Simulation summary

With DFT-PBE, we obtain for Al9NiHo in P6_3/mmc an E_form of -0.23 eV atom⁻¹.
Calculations on TiGeSi2O8 in Immm (biaxial ε∥ = +2%, (100) plane) with MACE-MPA-0 (machine-learned potential) yield an average volume per atom of 9.3 Å³ per atom.